compound; case; functional; remark; segregation energy relative to an interstitial site in bulk TiSi₂ (negative = favourable) [eV]
interstitial N at the coincidence interface of C54 TiSi2(001) with N-terminated TiN(111); most stable interstitial site, one solute atom per 1.38 nm², matched at 7:19 surface cells, rotated by 4.2°, TiN strained by -3.1% and -3.6%, with a the shortest axis and c the longest; r²SCAN; "not checked against measurements; an idealized interface, with no sites tried inside the TiN"; -1.80